DFT results

formula & space group & functional & remark & result \\
\hline
Co$_8$InO$_4$(PO$_4$)$_3$F$_4$ & #1 & r²SCAN+U & - & largest atomic moment 2.85 μB; magnetisation 0.00 T; lead of parallel spins over the best other order -29 meV per magnetic atom \\
HfTi$_2$Al$_4$ & #139 & r2SCAN & the magnetic order is undecided & largest atomic moment 0.34 μB; magnetisation 0.00 T; size of the spin polarisation at Fermi level 0.00 %; lead of parallel spins over the best other order -1 meV per magnetic atom \\
NiVO$_4$ & #12 & r²SCANh & the magnetic order is undecided & largest atomic moment 0.92 μB; magnetisation 0.18 T; lead of parallel spins over the best other order -1 meV per magnetic atom \\
Ba2Zr3ReF20 & P1 & r2SCAN & the magnetic order is undecided & largest atomic moment 1.42 μB; magnetisation 0.09 T; lead of parallel spins over the best other order 0.0 meV per magnetic atom \\
BaYFeO4 & Pnma & r²SCAN+U & - & largest atomic moment 3.89 μB; magnetisation 0.00 T; lead of parallel spins over the best other order -159 meV per magnetic atom \\
Sr$_{15}$Cu$_8$Ir$_8$SbO$_{48}$ & #1 & r²SCAN+U & the magnetic order is undecided & largest atomic moment 1.13 μB; magnetisation 0.08 T; lead of parallel spins over the best other order -13 meV per magnetic atom \\
BaRu$_2$O$_6$ & #162 & HSE06 & - & largest atomic moment 1.54 μB; magnetisation 0.00 T; lead of parallel spins over the best other order -168 meV per magnetic atom \\
Cu$_2$VO$_3$(AsO$_4$) & #8 & r²SCAN+U & - & largest atomic moment 0.73 μB; magnetisation 0.00 T; lead of parallel spins over the best other order -6 meV per magnetic atom \\